Na5AsSe4Br2 (120) (space group Amm2) / r2SCAN+rVV10 (remark: perhaps lowered by a distortion) / surface energy σ: 0.35 J/m²
Pa3Au4Zn2 (310) (space group C2/m) / r2SCAN+rVV10 / surface energy σ: 1.67 J/m²
In7GaAs8 (331) (space group F-43m) / r2SCAN+rVV10 (remark: may be polar) / surface energy σ: 0.86 J/m²
TiCo4Ga3 (116) (space group I4/mmm) / r2SCAN meta-GGA / surface energy σ: 2.19 J/m²
skutterudite Sn3Ir2Se3 (01-12) / r2SCAN meta-GGA (remark: may be polar) / surface energy σ: 1.13 J/m²
BiPtTe (210) (space group P213) / r2SCAN+rVV10 / surface energy σ: 0.67 J/m²
K2SnBi (001) (space group P21/m) / r2SCAN meta-GGA / surface energy σ: 0.31 J/m²
anti-CdI2-type Ti2O (space group P-3m1), (01-12) surface / r2SCAN meta-GGA / surface energy σ: 2.00 J/m²